Calculated properties

Compound; Space group; Theory; Result
HfZrCo2Zn; Imm2, No. 44; r²SCAN + spin-orbit coupling; "orbital moment of Hf for c-axis magnetisation -0.007 Bohr magnetons; orbital moment of Zr for c-axis magnetisation -0.007 Bohr magnetons"
MnRh4AgGa2; P4/mmm, No. 123; r²SCAN + spin-orbit coupling; "Mn orbital moment for magnetization along the b axis 0.026 Bohr magnetons; orbital moment of Mn for c-axis magnetisation 0.029 Bohr magnetons"
CaMnZnP; P4/nmm; r²SCAN + spin-orbit coupling; "orbital moment of Mn for c-axis magnetisation 0.012 Bohr magnetons; Mn orbital magnetic moment (spin quantization axis along a) 0.015 Bohr magnetons"
RaLaFeO4; I4mm; r²SCAN + spin-orbit coupling; "μ_orb of Fe (spins ∥ [1 −1 0]) 0.020 Bohr magnetons; μ_orb of Fe (spins ∥ [110]) 0.020 Bohr magnetons"